| formula | space group | case | experimental value | method | result |
|---|---|---|---|---|---|
| VRu3O8 | Immm | - | - | r2SCAN | ρ_calc 6.492 g/cc; mean nearest-neighbour distance 1.897 angstrom; lattice constant a 5.752 angstrom; cell parameter along the b axis 6.538 angstrom; c 6.559 angstrom; avg. NN distance at the V site (6 neighbors) 1.904 angstrom |
| cubic InCu₄Sc | F-43m | +0.8% uniaxial strain along [001] | - | r2SCAN | ρ_calc 7.943 g/cc; mean nearest-neighbour distance 2.617 angstrom; shortest bond length from In to its first coordination sphere 2.903 angstrom; distance from indium to the furthest atom in its first coordination sphere 3.040 angstrom; ⟨ε_⊥⟩ -0.240 % |
| monoclinic GaAlIn₂N₂Sb₂ | Pm | - | - | r2SCAN | ρ_calc 5.585 g/cc; mean nearest-neighbour distance 2.160 angstrom; lattice constant a 6.088 angstrom; cell parameter along the b axis 3.315 angstrom; c 8.871 angstrom; interaxial angle β in the conventional cell 96.85 deg |
| hexagonal Nb₄VN₅ | P-6m2 | - | - | PBEsol | ρ_calc 7.994 g/cc; mean nearest-neighbour distance 2.176 angstrom; lattice constant a 2.900 angstrom; c 14.05 angstrom; avg. NN distance at the V site (6 neighbors) 2.111 angstrom |
| α-ThSi2-type LaSi2 | I41/amd | - | density 5.05 g/cm³ (α-ThSi2 type), a = 4.28, c = 13.75 Å (C_c (ThSi2 type)) | PBEsol | ρ_calc 5.134 g/cc; mean nearest-neighbour distance 2.604 angstrom; lattice constant a 4.279 angstrom; c 13.79 angstrom; avg. NN distance at the La site (12 neighbors) 3.204 angstrom |
| orthorhombic Nb₃Ti | Immm | - | - | r2SCAN | ρ_calc 7.630 g/cc; mean nearest-neighbour distance 2.772 angstrom; lattice constant a 3.297 angstrom; cell parameter along the b axis 4.760 angstrom; c 9.058 angstrom; average distance from the Nb site to its first coordination shell 2.989 angstrom |
| cubic BaKAs | F-43m | - | - | r2SCAN | ρ_calc 3.515 g/cc; mean nearest-neighbour distance 3.379 angstrom; lattice constant a 7.803 angstrom; avg. NN distance at the As site (8 neighbors) 3.379 angstrom |
| Ta2AlC | R-3m | - | Ta2AlC (P63/mmc): density 11.46 g/cm³ | r2SCAN | ρ_calc 11.43 g/cc; mean nearest-neighbour distance 2.352 angstrom; lattice constant a 3.083 angstrom; c 21.24 angstrom; avg. NN distance at the Al site (12 neighbors) 2.998 angstrom |
| orthorhombic Al₂In₃P₄Sb | Imm2 | - | - | r2SCAN | ρ_calc 4.248 g/cc; mean nearest-neighbour distance 2.492 angstrom; lattice constant a 4.130 angstrom; cell parameter along the b axis 4.157 angstrom; c 29.33 angstrom; avg. NN distance at the Sb site (4 neighbors) 2.685 angstrom |
| hexagonal Nb₂SiC | P6₃/mmc | - | - | r2SCAN | ρ_calc 6.738 g/cc; mean nearest-neighbour distance 2.325 angstrom; lattice constant a 3.230 angstrom; c 12.33 angstrom; avg. NN distance at the Si site (12 neighbors) 2.940 angstrom |
| orthorhombic Zn₂CdS₃ | Imm2 | - | - | PBEsol | ρ_calc 4.499 g/cc; mean nearest-neighbour distance 2.350 angstrom; lattice constant a 3.874 angstrom; cell parameter along the b axis 11.68 angstrom; c 5.534 angstrom; avg. NN distance at the Cd site (4 neighbors) 2.512 angstrom |
| Zr3Cu2AuAl3 | P-62m | - | - | r2SCAN | ρ_calc 7.273 g/cc; mean nearest-neighbour distance 2.630 angstrom; lattice constant a 6.625 angstrom; c 4.076 angstrom; avg. NN distance at the Cu site (9 neighbors) 2.727 angstrom |